First-principles data

Task: estimate the scalar-relativistic r2SCAN result for an isolated pair of neutral O and Ar atoms (lowest electronic state found).
Answer: energy spacing of the two most stable electronic configurations identified at an interatomic distance of 2.8 Å 0.12 eV

Q: What does scalar-relativistic r2SCAN give for an isolated pair of neutral He and W atoms (lowest electronic state found)?
A: The energy spacing of the two most stable electronic configurations identified at an interatomic distance of 1.4 Å is 0.34 eV, the energy spacing of the two most stable electronic configurations identified at an interatomic distance of 1.5 Å is 0.07 eV, the energy spacing of the two most stable electronic configurations identified at an interatomic distance of 1.6 Å is 0.17 eV, the energy spacing of the two most stable electronic configurations identified at an interatomic distance of 1.8 Å is 0.55 eV, the energy spacing of the two most stable electronic configurations identified at an interatomic distance of 2 Å is 0.75 eV and the energy spacing of the two most stable electronic configurations identified at an interatomic distance of 2.2 Å is 0.81 eV.